Calculated properties

compound  symmetry  case  functional  result
Sr₂GaWO₆(100)  P2₁/c  top layer half a plane of Ga, then O  r2SCAN+U  surface energy 0.69 J/m2
CaAl2O4  P21/c  (001) surface, ending in 2 O over O, from the bulk band edges  HSE06 hybrid DFT  ionization energy 8.41 eV